Computed values

GGA-PBEsol run on Mg14SiSb in P-6m2, neutral interstitial nitrogen, 32-atom cell, chemical potentials of the pure elements finished: formation energy E_f = -1.7 eV
SevenNet-0 (machine-learned potential) run on InGa3Al2N6 in P2, neutral vacant gallium site (site 2 of 2), 24-atom cell, chemical potentials of the pure elements finished: formation energy E_f = 7.3 eV
r2SCAN+SOC run on BaPd4SnP2 in P4/mmm, neutral vacant phosphorus site, 32-atom cell, chemical potentials of the pure elements (remark: doubtful: it includes the strain energy of another functional's geometry) finished: formation energy E_f = 1.6 eV
HSE06+D3(BJ) run on TiSn2PtS8 in P2/m, neutral sulfur on the tin site (site 1 of 2), 24-atom cell, chemical potentials of the pure elements (remark: doubtful: it includes the strain energy of another functional's geometry) finished: formation energy E_f = 3.7 eV